When FeGaF6 (01-12) (R-3, no. 148) (a half layer of F termination above 2 F, FeGa, 2 F and 2 F, from the bulk band edges) is calculated with r²SCAN+U, the electron affinity is 6.9 eV.